DFT results

HgCd7Te8 [P3m1, #156]
functional: PET-MAD-S 1.6 (machine-learned potential)
formation enthalpy: -0.53 eV atom⁻¹